[r²SCAN] MgZn2Se2S in P3m1, (11-20) surface: surface energy per unit area = 0.51 J/m^2
[r²SCAN] (010)-oriented Cu2ZnBSe3Cl surface in #31: surface energy per unit area = 0.23 J/m^2